Computed values

Formula  Space group  Method  Mean interband ε2 from 800 to 2500 nm
RuVZr  Imma  r²SCAN  45
ordered Hf₀.₇₅Zr₀.₂₅As₀.₅P₀.₅  P3m1  r²SCAN  34